DFT results

r2SCAN run on ZnPdZr2 in I4/mmm finished: interband part of Im ε(ω) at a photon energy of 0.5 eV = 97, interband part of Im ε(ω) at a photon energy of 0.75 eV = 55, interband part of Im ε(ω) at a photon energy of 1 eV = 31, interband part of Im ε(ω) at a photon energy of 1.25 eV = 20, interband part of Im ε(ω) at a photon energy of 1.5 eV = 16, interband part of Im ε(ω) at a photon energy of 2 eV = 9.9
r2SCAN + SOC run on Zr6FeCl14 in Cmce finished: valence-band spin splitting = 0.00 meV, valence-band spin-splitting coefficient α = 0.00 eV Å, CB spin splitting = 0.00 meV, conduction band spin splitting parameter αc = 0.00 eV Å
r2SCAN+U+rVV10 run on Co3Tl2F8 in C2/m finished: mean net atomic charge of Tl from Bader analysis = 0.88 e, mean net atomic charge of Co from Bader analysis = 1.53 e, mean net atomic charge of F from Bader analysis = -0.79 e
r2SCAN run on cubic Sn2K2O3 finished: n(K 3p) per atom summed over filled states = 6.0, occupied K 3p band center relative to the valence band maximum = -14.21 eV, n(Sn 5s) per atom summed over filled states = 1.4, occupied Sn 5s band center relative to the valence band maximum = -5.48 eV, n(Sn 5p) per atom summed over filled states = 1.4, occupied Sn 5p band center relative to the valence band maximum = -3.60 eV